Simulation summary

r²SCAN gives Co₂Y₃B₂N₃ in I4/mmm, no. 139 an Y 4d electron count per atom (filled states) of 1.6, a band center ε_4d − EF of occupied Y states of -3.46 eV, a Co 3d electron count per atom (filled states) of 7.9, a band center ε_3d − EF of occupied Co states of -1.83 eV, a B 2p electron count per atom (filled states) of 2.3 and a band center ε_2p − EF of occupied B states of -4.17 eV. r²SCAN gives V₂TaTlO₈ in Pnma, no. 62 a V 3d electron count per atom (filled states) of 2.9, an occupied V 3d band centre relative to the VBM of -3.03 eV, an O 2p electron count per atom (filled states) of 4.8 and an occupied O 2p band centre relative to the VBM of -2.12 eV.